Computed values

r²SCAN gives InAl2P3 [Pmn21] a V/N of 22.1 Å³ per atom. HSE predicts that orthorhombic Rh2Sn3Pb [Fmm2] has an electronic density of states near the Fermi level (within about 0.2 eV) of 0.317 states/eV per atom.